Calculated properties

1. cubic SrZrO3 (Pm-3m), at 5 GPa, started as Pmmm: r²SCANh theoretical Eg 4.84 eV
2. PbCd2S3 (Cmmm): PET-OMat-S (machine-learned potential) volume per atom 26.3 Å³/atom
3. K5LiSe3 (P-62m): revPBE+D3(BJ) volume per atom 33.5 Å³/atom
4. BaCa2F6 (P-3m1): PBEsol volume per atom 15.4 Å³/atom